First-principles data

crystal	space group	case	functional	remark	result
V2AlC	No. 194	Mo_Al	RPBE on r2SCAN geometries	not checked against measurements	Mo impurity formation energy, referenced to bulk Mo and bulk Al 1.08 eV
MoC	No. 187	Rh_C, chemical-potential range limited by precipitation of the pure elements or by vacancies forming spontaneously, without other compounds as competing phases	optB86b-vdW on r2SCAN geometries	not checked against measurements	solution energy of Rh under Mo-rich conditions, relative to bulk Rh 5.93 eV; solution energy of Rh under C-rich conditions, relative to bulk Rh 6.38 eV